Simulation summary

crystal & space group & functional & phonon contribution to the Helmholtz free energy (T = 50 K) [meV/atom] & phonon contribution to the Helmholtz free energy (T = 100 K) [meV/atom] & phonon contribution to the Helmholtz free energy (T = 200 K) [meV/atom] & phonon contribution to the Helmholtz free energy (T = 298 K) [meV/atom] & phonon contribution to the Helmholtz free energy (T = 600 K) [meV/atom] & phonon contribution to the Helmholtz free energy (T = 1000 K) [meV/atom] \\
\hline
AuLa & Cmcm & r2SCAN meta-GGA & 13 & 3 & -32 & -79 & -268 & -579 \\
α-cobalt pyrophosphate & P2$_1$/c & r2SCAN+U & 90 & 89 & 82 & 68 & -5 & -154 \\
Cu$_3$LaS$_3$ & R-3 & r2SCAN meta-GGA & 30 & 26 & 5 & -26 & -165 & -408 \\
Mg(NO$_3$)$_2$·2H$_2$O & P2$_1$/c & r2SCAN+rVV10 & 158 & 156 & 149 & 136 & 69 & -63 \\
Ba$_3$Si$_6$O$_{12}$N$_2$ & P-3 & r2SCAN meta-GGA & 89 & 87 & 79 & 64 & -14 & -168 \\
CeNF & P4/nmm & r2SCAN meta-GGA & 51 & 49 & 38 & 17 & -84 & -276 \\
MgAs$_2$O$_6$ & P6$_3$/mcm & r2SCAN meta-GGA & 84 & 83 & 77 & 66 & -1 & -144 \\
NiInTeO6 & P42nm & r2SCAN+U & 70 & 68 & 60 & 45 & -37 & -201 \\
Rb$_2$(NH$_3$)$_2$C$_2$ & C2/m & r2SCAN meta-GGA & 188 & 185 & 173 & 155 & 75 & -73 \\
L1₁-ordered CuPt & - & r2SCAN meta-GGA & 26 & 21 & 0.0 & -33 & -178 & -430 \\
MoCaF$_6$ & R-3 & r2SCAN+U & 46 & 43 & 27 & 2 & -115 & -328 \\
Ba3Te4O11 & P-1 & r2SCAN meta-GGA & 53 & 49 & 33 & 8 & -107 & -317 \\
Sn$_3$Ba$_4$O$_{10}$ & I4/mmm & r2SCAN meta-GGA & 52 & 50 & 37 & 15 & -90 & -286 \\
Mg4P6ON12 & I-43m & r2SCAN meta-GGA & 108 & 107 & 103 & 95 & 40 & -81 \\
Dy3GaS6 & Cmc21 & r2SCAN meta-GGA & 36 & 33 & 15 & -12 & -138 & -364 \\
LiRbO & Pnma & r2SCAN meta-GGA & 51 & 47 & 31 & 6 & -110 & -319 \\
K4MgBr6 & R-3c & r2SCAN+rVV10 & 19 & 11 & -18 & -59 & -228 & -513 \\
AlBS$_3$ & Cmc2$_1$ & r2SCAN+rVV10 & 65 & 64 & 56 & 41 & -42 & -208 \\
copper selenophosphate & I-42m & r2SCAN meta-GGA & 29 & 24 & 3 & -29 & -171 & -419 \\
Mg$_2$BaSb$_2$ & P-3m1 & r2SCAN+rVV10 & 25 & 20 & -3 & -38 & -188 & -446 \\
TaTlS$_3$ & Pnma & r2SCAN meta-GGA & 31 & 25 & 0.0 & -34 & -182 & -437 \\
CaSr$_5$Te$_6$ & C2/m & r2SCAN+rVV10 & 18 & 11 & -18 & -59 & -228 & -513 \\
weberite-type NbGd$_3$O$_7$ & C222$_1$ & r2SCAN meta-GGA & 58 & 56 & 45 & 25 & -72 & -257 \\
MgMnGe & P4/nmm & r2SCAN meta-GGA & 33 & 30 & 14 & -13 & -139 & -365 \\